Calculations on HfZr5C6 (space group C2/m) with DFT-r2SCAN yield a net spin moment of 0.0 μ_B/atom.

With r2SCAN+rVV10, we obtain for triclinic TaNbTe4 (space group P1, triclinic) a net spin moment of 0.0 μ_B/atom.

Calculations on trigonal Ru4Rh3 (space group P-3m1, trigonal) with DFT-r2SCAN yield a net spin moment of 0.0 μ_B/atom.

Calculations on orthorhombic SiSe (space group Pnma, orthorhombic) with r2SCAN+rVV10 yield a net spin moment of 0.0 μ_B/atom.

With DFT-r2SCAN, we obtain for U2Re (space group C2/m) a net spin moment of 0.0 μ_B/atom.

Calculations on orthorhombic KCuHfS3 (space group Cmcm, orthorhombic) with r2SCAN+rVV10 yield a net spin moment of 0.0 μ_B/atom.

With r2SCAN+rVV10, we obtain for trigonal InSnS3 (space group P-31m, trigonal) a net spin moment of 0.0 μ_B/atom.

With r2SCAN+rVV10, we obtain for Y3Te4 (space group Pbam) a net spin moment of 0.0 μ_B/atom.

With DFT-r2SCAN, we obtain for FeCo3Ge (space group R-3m) a net spin moment of 1.5 μ_B/atom.

Calculations on orthorhombic Ti6Re5Ir (space group Immm, orthorhombic) with DFT-r2SCAN yield a net spin moment of 0.0 μ_B/atom.

Calculations on tetragonal Hg2Cd2ZnSe5 (space group I-4m2, tetragonal) with HSEsol yield a net spin moment of 0.0 μ_B/atom.

With r2SCAN+rVV10, we obtain for tetragonal CuGa2O4 (space group I4_1/amd, tetragonal) a net spin moment of 0.0 μ_B/atom.

With r2SCAN+rVV10, we obtain for hexagonal ZrCoGa (space group P-62m, hexagonal) (remark: the magnetic order is undecided) a net spin moment of 0.1 μ_B/atom.

With r2SCAN+U, we obtain for monoclinic Ba16Mn7TiO32 (space group C2/m, monoclinic) (remark: the magnetic order is undecided) a net spin moment of 0.1 μ_B/atom.

With r2SCAN+rVV10, we obtain for orthorhombic Na2HgPb (space group Cmcm, orthorhombic) a net spin moment of 0.0 μ_B/atom.

Calculations on FeCo14Ge (space group P4/mmm) with DFT-r2SCAN yield a net spin moment of 1.7 μ_B/atom.